Computed values

gaseous Ni(NH3) (name: amminenickel) was studied in ωB97M-V//ωB97X-D3(BJ) (remark: a ground state's spin is unsure; spin-contaminated), where its Ni 4s share of the orbital emptied by vertical ionization equals 84 %, its Ni 3d share of the orbital emptied by vertical ionization equals 5 %, its share of the orbital emptied by vertical ionization that lies outside the free atoms' occupied shells equals 5 % and its root-mean-square radius of the orbital emptied by vertical ionization equals 2.0 Å.